Computed values

crystal, symmetry, case, method, donor ionisation energy E_C − E_D calculated with HSE06 [eV], acceptor transition level of the defect above the valence band maximum (HSE06) [eV], HSE06 energy separation between the deepest defect level and the nearest band edge [eV], "HSE06 defect formation energy of interstitial hydrogen in the +1 charge state (Fermi level at the VBM, H₂ gas reservoir) [eV]"
trigonal Be₄TeSe₃, P3m1, H at an interstitial site (Hᵢ), the study of a defect in HSE06 (with r²SCAN+rVV10's lattice and size correction), 2.49, 0.44, 0.44, 1.93
orthorhombic sodium niobium aluminum arsenide Na₄NbAlAs₄, I222, H at an interstitial site (Hᵢ), the study of a defect in HSE06 (with r²SCAN's lattice and size correction), 0.44, 0.75, 0.44, 0.81